Formula & Symmetry & System & Functional & Remark & Result \\
\hline
Nb2Se2S & P21/m & - & r²SCAN & - & bulk modulus B 78 GPa \\
Bi$_{2}$Sn$_{3}$Te$_{6}$ & R$\bar{3}$m & neutral vacant Te site (Va$_{Te}$) & r2SCAN+rVV10 & - & change in total supercell magnetisation on introducing a vacancy 0.00 Bohr magnetons \\
GaGeTe & R-3m & - & HSE06 & - & calculated min. direct gap 0.90 eV; calculated band gap including spin-orbit coupling 0.81 eV \\
NaNb$_{3}$O$_{8}$ & Pmmn & - & HSE06 & - & net magnetization 0.00 Bohr magnetons per atom \\
Sc3PtCu2 & P-3m1 & - & r²SCAN & - & formation energy -0.65 eV per atom \\
TbNi2GeP & I4mm & (103) surface & RPBE & on the NiGe side of (103), next to Ge, Ni and Tb & final-state energy E$_{FS}$ for H$_{2}$ dissociation (adjacent fragments, RPBE) 0.27 eV \\
Sr$_{4}$Hf$_{3}$O$_{10}$ & I4/mmm & - & HSE06 & - & calculated bandgap 5.30 eV \\
La$_{4}$Bi$_{3}$Te & I4/mmm & - & r²SCAN & - & net magnetization 0.00 Bohr magnetons per atom \\
Sc$_{5}$Sb$_{4}$Se & Immm & (010) facet & r2SCAN+rVV10 & - & surface energy γ 0.69 J m-2 \\
Rh2O3(II)-type Ga$_{2}$O$_{3}$ & - & - & r²SCAN & - & net magnetization 0.00 Bohr magnetons per atom \\
LiAlTe2 & I-42d & - & DD-RSH-CAM with spin-orbit coupling & - & calculated bandgap 3.31 eV \\
Ba4GeAs4 & P-43n & - & HSE06 & - & calculated bandgap 1.47 eV \\
MoGe2 & P6222 & (22-43) surface & r²SCAN & - & work function 4.48 eV \\
TiAl3-type TaNi$_{3}$ & - & - & r²SCAN & - & bulk modulus B 244 GPa \\
PbGeS$_{2}$ & Pmn2$_{1}$ & - & r2SCAN+rVV10 & - & calculated density 6.08 g/cc; energy above the lowest-energy combination of other phases 70 meV/atom; energy of cohesion 3.77 eV per atom \\
Mn$_{2}$Pd$_{5}$In & Pbam & - & r²SCAN & - & calculated density 10.14 g/cc; energy above the lowest-energy combination of other phases 1 meV/atom; energy of cohesion 4.20 eV per atom; electronic density of states at the Fermi level N(E$_{F}$) 0.22 per eV per atom \\